Within r2SCAN meta-GGA, NiBa₆Na₂ (space group Fm-3m, #225) is found to have a shear modulus of 5 GPa and an elastic modulus of 12 GPa.
a HgLi₂SiSe₄(101) slab (space group I-42m, #121) was studied in r2SCAN+rVV10, where its ionization energy equals 5.07 eV.